Simulation summary

Within vdW-DF-cx, AlOCl (Pmmn, #59) is found to have a calculated monolayer Eg,dir − Eg of 0.25 eV, an isolated-layer ionization energy IE (work function if metallic) of 7.92 eV, a vacuum-level shift from one side of a freestanding layer to the other of 0.00 eV, a calculated bulk-to-monolayer band-gap widening of 0.01 eV and a net magnetic moment per unit area of a freestanding monolayer of 0 μB per nm².
Within rev-vdW-DF2, LuOCl (R-3m) is found to have a calculated monolayer Eg,dir − Eg of 0.46 eV, an isolated-layer ionization energy IE (work function if metallic) of 8.03 eV, a vacuum-level shift from one side of a freestanding layer to the other of 0.00 eV, a calculated bulk-to-monolayer band-gap widening of 0.14 eV and a net magnetic moment per unit area of a freestanding monolayer of 0 μB per nm².
NbSe2Br2 (C2/m) was studied in vdW-DF-cx, where its calculated monolayer Eg,dir − Eg equals 0.02 eV, its isolated-layer ionization energy IE (work function if metallic) equals 5.30 eV, its vacuum-level shift from one side of a freestanding layer to the other equals 0.00 eV, its calculated bulk-to-monolayer band-gap widening equals 0.45 eV and its net magnetic moment per unit area of a freestanding monolayer equals 0 μB per nm².
AlAsO₃ (R3̄, #148) (orbitals: Al As O) was studied in r2SCAN, where its calculated monolayer Eg,dir − Eg equals 0.44 eV, its isolated-layer ionization energy IE (work function if metallic) equals 6.14 eV, its vacuum-level shift from one side of a freestanding layer to the other equals 0.00 eV, its calculated bulk-to-monolayer band-gap widening equals 0.86 eV and its net magnetic moment per unit area of a freestanding monolayer equals 0 μB per nm².
BePO₃F (C2/m, #12) was studied in r2SCAN+rVV10, where its calculated monolayer Eg,dir − Eg equals 0.00 eV, its isolated-layer ionization energy IE (work function if metallic) equals 8.78 eV, its vacuum-level shift from one side of a freestanding layer to the other equals 0.00 eV, its calculated bulk-to-monolayer band-gap widening equals 0.27 eV and its net magnetic moment per unit area of a freestanding monolayer equals 0 μB per nm².
BiTeI (P3m1) was studied in r2SCAN+rVV10, where its calculated monolayer Eg,dir − Eg equals 0.35 eV, its isolated-layer ionization energy IE (work function if metallic) equals 6.01 eV, its vacuum-level shift from one side of a freestanding layer to the other equals 0.38 eV, its calculated bulk-to-monolayer band-gap widening equals 0.39 eV and its net magnetic moment per unit area of a freestanding monolayer equals 0 μB per nm².
Within r2SCAN+rVV10, As₂SeS₂ (Cm, #8) is found to have a calculated monolayer Eg,dir − Eg of 0.08 eV, an isolated-layer ionization energy IE (work function if metallic) of 6.00 eV, a vacuum-level shift from one side of a freestanding layer to the other of 1.07 eV, a calculated bulk-to-monolayer band-gap widening of 1.34 eV and a net magnetic moment per unit area of a freestanding monolayer of 0 μB per nm².
anorpiment (As₂S₃) (P1̄, #2) was studied in r2SCAN+D4, where its calculated monolayer Eg,dir − Eg equals 0.03 eV, its isolated-layer ionization energy IE (work function if metallic) equals 5.93 eV, its vacuum-level shift from one side of a freestanding layer to the other equals 0.03 eV, its calculated bulk-to-monolayer band-gap widening equals 0.49 eV and its net magnetic moment per unit area of a freestanding monolayer equals 0 μB per nm².
TeSe₂ (P3̄m1, #164) was studied in r2SCAN+D4, where its calculated monolayer Eg,dir − Eg equals 0.55 eV, its isolated-layer ionization energy IE (work function if metallic) equals 5.73 eV, its vacuum-level shift from one side of a freestanding layer to the other equals 0.00 eV, its calculated bulk-to-monolayer band-gap widening equals 0.47 eV and its net magnetic moment per unit area of a freestanding monolayer equals 0 μB per nm².